DFT results

Crystal & Symmetry & Theory & Result \\
\hline
ZnIr5Nb4 & #123 & r2SCAN & interband contribution to ε2 at 3 eV 23; interband contribution to ε2 at 5 eV 13 \\
Sn2Pt2Ba & #12 & r2SCAN & interband contribution to ε2 at 3 eV 8.0; interband contribution to ε2 at 5 eV 6.2 \\
BaPt6B4 & P-3m1 & r2SCAN & interband contribution to ε2 at 0.5 eV 15; interband contribution to ε2 at 0.75 eV 7.0; interband contribution to ε2 at 1 eV 7.9; interband contribution to ε2 at 1.25 eV 9.9; interband contribution to ε2 at 1.5 eV 14; interband contribution to ε2 at 2 eV 20 \\
Zn4Cu4Pd & #139 & r2SCAN & interband contribution to ε2 at 3 eV 10; interband contribution to ε2 at 5 eV 6.1 \\
Sn4Pt3RhBa2 & #115 & r2SCAN & interband contribution to ε2 at 0.5 eV 49; interband contribution to ε2 at 0.75 eV 49; interband contribution to ε2 at 1 eV 42; interband contribution to ε2 at 1.25 eV 24; interband contribution to ε2 at 1.5 eV 22; interband contribution to ε2 at 2 eV 13 \\
Cu2Ge & #62 & r2SCAN & interband contribution to ε2 at 0.5 eV 94; interband contribution to ε2 at 0.75 eV 76; interband contribution to ε2 at 1 eV 58; interband contribution to ε2 at 1.25 eV 36; interband contribution to ε2 at 1.5 eV 27; interband contribution to ε2 at 2 eV 13 \\
Ir3Ni & #65 & r2SCAN & interband contribution to ε2 at 3 eV 17; interband contribution to ε2 at 5 eV 6.6 \\
Ga2Zn6Y & #123 & r2SCAN & interband contribution to ε2 at 3 eV 23; interband contribution to ε2 at 5 eV 4.3 \\
RhYGe & #63 & r2SCAN & interband contribution to ε2 at 0.5 eV 25; interband contribution to ε2 at 0.75 eV 22; interband contribution to ε2 at 1 eV 25; interband contribution to ε2 at 1.25 eV 27; interband contribution to ε2 at 1.5 eV 25; interband contribution to ε2 at 2 eV 26 \\
Ho3Ir3Ga8 & Immm & r2SCAN & interband contribution to ε2 at 3 eV 18; interband contribution to ε2 at 5 eV 9.6 \\
SrBi2Cu2O4Te2 & I4/mmm & r²SCAN+rVV10 & interband contribution to ε2 at 0.5 eV 7.4; interband contribution to ε2 at 0.75 eV 24; interband contribution to ε2 at 1 eV 11; interband contribution to ε2 at 1.25 eV 3.5; interband contribution to ε2 at 1.5 eV 2.3; interband contribution to ε2 at 2 eV 1.3 \\
AgPd4P & #15 & r2SCAN & interband contribution to ε2 at 0.5 eV 70; interband contribution to ε2 at 0.75 eV 41; interband contribution to ε2 at 1 eV 32; interband contribution to ε2 at 1.25 eV 24; interband contribution to ε2 at 1.5 eV 18; interband contribution to ε2 at 2 eV 16 \\
ScAg3 & Pmmn & r2SCAN & interband contribution to ε2 at 0.5 eV 73; interband contribution to ε2 at 0.75 eV 37; interband contribution to ε2 at 1 eV 23; interband contribution to ε2 at 1.25 eV 18; interband contribution to ε2 at 1.5 eV 14; interband contribution to ε2 at 2 eV 14 \\
FeMn2CrN & #123 & r2SCAN & interband contribution to ε2 at 0.5 eV 41; interband contribution to ε2 at 0.75 eV 26; interband contribution to ε2 at 1 eV 27; interband contribution to ε2 at 1.25 eV 23; interband contribution to ε2 at 1.5 eV 18; interband contribution to ε2 at 2 eV 18 \\
Pt5Rh5Mo2 & #12 & r2SCAN & interband contribution to ε2 at 3 eV 21; interband contribution to ε2 at 5 eV 6.1 \\
Ni2Y3Ge3 & #63 & r2SCAN & interband contribution to ε2 at 0.5 eV 30; interband contribution to ε2 at 0.75 eV 36; interband contribution to ε2 at 1 eV 24; interband contribution to ε2 at 1.25 eV 21; interband contribution to ε2 at 1.5 eV 19; interband contribution to ε2 at 2 eV 15 \\
SnIn4Mg15 & #123 & r2SCAN & interband contribution to ε2 at 0.5 eV 60; interband contribution to ε2 at 0.75 eV 24; interband contribution to ε2 at 1 eV 43; interband contribution to ε2 at 1.25 eV 55; interband contribution to ε2 at 1.5 eV 34; interband contribution to ε2 at 2 eV 20 \\
Fe2MnAl & P4/mmm & r2SCAN & interband contribution to ε2 at 0.5 eV 43; interband contribution to ε2 at 0.75 eV 43; interband contribution to ε2 at 1 eV 51; interband contribution to ε2 at 1.25 eV 44; interband contribution to ε2 at 1.5 eV 31; interband contribution to ε2 at 2 eV 23 \\
Ga9Ca3Ge2 & #71 & r2SCAN & interband contribution to ε2 at 0.5 eV 139; interband contribution to ε2 at 0.75 eV 79; interband contribution to ε2 at 1 eV 47; interband contribution to ε2 at 1.25 eV 33; interband contribution to ε2 at 1.5 eV 29; interband contribution to ε2 at 2 eV 24 \\
NiHf2As & #11 & r2SCAN & interband contribution to ε2 at 0.5 eV 54; interband contribution to ε2 at 0.75 eV 50; interband contribution to ε2 at 1 eV 32; interband contribution to ε2 at 1.25 eV 20; interband contribution to ε2 at 1.5 eV 15; interband contribution to ε2 at 2 eV 15 \\
Ga2ZnIr2NiZr3 & #38 & r2SCAN & interband contribution to ε2 at 0.5 eV 98; interband contribution to ε2 at 0.75 eV 39; interband contribution to ε2 at 1 eV 23; interband contribution to ε2 at 1.25 eV 23; interband contribution to ε2 at 1.5 eV 27; interband contribution to ε2 at 2 eV 24 \\
AlZn7Ag3 & #156 & r2SCAN & interband contribution to ε2 at 3 eV 9.6; interband contribution to ε2 at 5 eV 2.5 \\
InPd5Ni2La2 & #127 & r2SCAN & interband contribution to ε2 at 0.5 eV 81; interband contribution to ε2 at 0.75 eV 43; interband contribution to ε2 at 1 eV 35; interband contribution to ε2 at 1.25 eV 28; interband contribution to ε2 at 1.5 eV 27; interband contribution to ε2 at 2 eV 22 \\
GeNbTe & #129 & r²SCAN+rVV10 & interband contribution to ε2 at 0.5 eV 23; interband contribution to ε2 at 0.75 eV 13; interband contribution to ε2 at 1 eV 8.1; interband contribution to ε2 at 1.25 eV 6.4; interband contribution to ε2 at 1.5 eV 7.4; interband contribution to ε2 at 2 eV 11 \\